| formula | symmetry | functional | volume [Å³/atom] |
|---|---|---|---|
| Xe | Im-3m | vdW-DF3-opt2 | 58.1 |
| Ni7Pd2 | P-31m, no. 162 | GAM | 12.3 |